First-principles data

Ti(OEt)4 adsorbed on bare C54-TiSi2(001), 0.64 intact molecules per nm² / r²SCAN+rVV10 (remark: the thin slab distorts; the surface is metastable, as it has a lower form) / shortest bond length between an Ti atom of the adsorbate and an Si atom of the surface: 2.62 Å / shortest bond length between an H atom of the adsorbate and an Ti atom of the surface: 2.19 Å / shortest bond length between an O atom of the adsorbate and an Ti atom of the surface: 1.94 Å / maximum change in Ti–O bond length upon adsorption: 0.284 Å / maximum change in C–O bond length upon adsorption: 0.023 Å / maximum change in C–H bond length upon adsorption: 0.016 Å